Simulation summary

HSE predicts that PdGa2F8 (#12) (under 1 GPa) has a calculated smallest direct gap of 2.847 eV. r²SCAN gives TaZn2 (#227) an energy of formation of -0.15 eV/atom.